## Mg2PdAl [P63/mmc]
GGA-PBEsol results
formation energy: -0.50 eV per atom

## Co4Pt2Cu3Ni3 [Pmc2_1], 2/2 superlattice
GGA-PBEsol results
formation energy: 0.04 eV per atom

## Zr2TaSb [P4/mmm]
OFR2 results
formation energy: -0.38 eV per atom

## Sc4As2BiSb [R-3m], 1/1 superlattice
HSE06 hybrid DFT results
remark: doubtful: it includes the strain energy of another functional's geometry
formation energy: -1.28 eV per atom